Calculated properties

trigonal vanadium niobium hafnium nitride (V<sub>3</sub>NbHf<sub>2</sub>N<sub>6</sub>) [P3m1]; r2SCAN; density ρ: 9.445 g/cm3; average nearest-neighbor distance: 2.133 Å; lattice parameter a: 3.091 Å; lattice parameter c: 14.59 Å; ⟨d<sub>NN</sub>⟩ (V site, 6-fold coordination): 2.126 Å
C8H14O4 [P1], -0.5% biaxial strain in the (010) plane; rVV10; strain energy: 0.045 meV/atom; avg. in-plane stress (+ = tension): -0.155 GPa
MnAl12 [Im-3], +0.75% biaxial strain in the (001) plane; r2SCAN; electronic DOS in a window of about ±0.4 eV centered on the Fermi energy: 0.273 states/eV per atom; strain energy: 1.192 meV/atom; avg. in-plane stress (+ = tension): 1.551 GPa
tetragonal sodium lithium silver iodide (NaLi<sub>2</sub>AgI<sub>4</sub>) [I-4]; HSEsol (remark: doubtful: it includes the strain energy of another functional's geometry); total-energy difference E − E(ordered I-42m): -0.632 meV/atom